intermetallic TaAg3Zn2 in P4/mmm
functional: r2SCAN+SOC
theoretical band gap: 0.00 eV

Heusler ZrPd2Al, +1% biaxial strain in the (001) plane
functional: EAM (force field)
energy difference ΔE with respect to the unstrained lattice: -0.125 meV atom⁻¹
mean in-plane stress (negative in compression): -0.036 GPa

LaCuSe2 (lanthanum copper selenide) in Pmma
functional: MACE-MPA-0 (machine-learned potential)
remark: without LO-TO splitting
highest-frequency Γ mode without LO–TO splitting: 297 cm⁻¹

Ba2WO5 (barium tungsten oxide) in Pnma, +1.2% uniaxial strain along [100]
functional: CHGNet 0.3.0+D3(BJ) (machine-learned potential)
atomic volume: 15.7 Å^3/atom

AlB4P4Sb in I-4
functional: DFT (PBEsol)
remark: without LO-TO splitting
highest-frequency Γ mode without LO–TO splitting: 730 cm⁻¹

Ir3S8 (iridium sulfide) in R-3
functional: DFT (PBEsol)
ΔHf: -0.44 eV/atom

Hf2SiO in P6_3/mmc, +1% biaxial strain in the (0001) plane
functional: PET-OMat-S (machine-learned potential)
remark: without LO-TO splitting
highest-frequency Γ mode without LO–TO splitting: 383 cm⁻¹

LaCu2P2 (lanthanum copper phosphide) in P-3m1
functional: PET-MAD-S 1.6 (machine-learned potential)
elastic stiffness coefficient c44: 30.85 GPa
Hill-averaged Poisson ratio: 0.299
longitudinal sound speed in the polycrystalline material: 4.878 km s⁻¹
shear sound speed (polycrystalline): 2.611 km s⁻¹
elastic Debye temperature θD: 329.0 K

Rb4GaBr5 (rubidium gallium bromide) in I4
functional: r2SCAN0
theoretical band gap: 5.43 eV

intermetallic CoNi2Zn3 in P4/mmm
functional: DFT (PBEsol)
lowest zone-center optical phonon frequency (negative if imaginary): 135.7 cm⁻¹

LaTaC2 (lanthanum tantalum carbide) in R-3m
functional: LDA (VWN)
mean density of states in a window of roughly ±0.2 eV centred on EF: 0.275 states/eV per atom
average vF: 4.243 10⁵ m/s

NaAgYInI6 in R3, +2% biaxial strain in the (0001) plane, other dimensions held
functional: DFT (PBEsol)
theoretical lowest direct bandgap: 2.324 eV

TiNbN (titanium niobium nitride) in P4/nmm
functional: BEEF-vdW
atomic volume: 12.9 Å^3/atom

intermetallic NiCo2Pt in P4/mmm
functional: SevenNet-l3i5 (machine-learned potential)
isotropic shear modulus μ (Hill approximation): 95.93 GPa
E_Hill: 252.1 GPa
elastic stiffness coefficient c11: 292.4 GPa
elastic stiffness coefficient c12: 198.0 GPa
elastic stiffness coefficient c13: 176.2 GPa
elastic stiffness coefficient c33: 353.2 GPa

Cs2ZnCl4 (cesium zinc chloride) in I4/mmm
functional: BEEF-vdW
lowest zone-center optical phonon frequency (negative if imaginary): -91.93 cm⁻¹

Ti2SiMoC4 in P3m1
functional: PET-OMat-S (machine-learned potential)
remark: without LO-TO splitting
highest-frequency Γ mode without LO–TO splitting: 721 cm⁻¹

NiCu2In in P4/mmm
functional: DFT-LDA
mean density of states in a window of roughly ±0.2 eV centred on EF: 0.458 states/eV per atom
average vF: 6.232 10⁵ m/s

SrLaAg2As2 in P-3m1
functional: optPBE-vdW
mean density of states in a window of roughly ±0.2 eV centred on EF: 0.425 states/eV per atom

Mg3ZnSe2Te2 in R3m, on the lattice of Cd3ZnSe2Te2
functional: PET-OMat-S (machine-learned potential)
lowest zone-center optical phonon frequency (negative if imaginary): 33.93 cm⁻¹

Fe2Co in P-3m1
functional: DFT (PBEsol)
atomic volume: 11.0 Å^3/atom

Mg2Cd3S3Se2 in R3m, +3% biaxial strain in the (0001) plane
functional: optB88-vdW
atomic volume: 26.9 Å^3/atom

intermetallic Cd9Li in P4/mmm
functional: r2SCAN meta-GGA
theoretical density: 8.077 g/cc
average nearest-neighbor distance: 3.041 Å
length of lattice vector a: 3.162 Å
average of the 12 shortest interatomic distances from the Cd site: 3.111 Å

SnPAsO6 in P312
functional: SOGGA
atomic volume: 11.6 Å^3/atom

intermetallic ScAgCuCd in F-43m, on the lattice of ScAgCuIn
functional: DFT-LDA
mean density of states in a window of roughly ±0.2 eV centred on EF: 0.647 states/eV per atom
average vF: 4.989 10⁵ m/s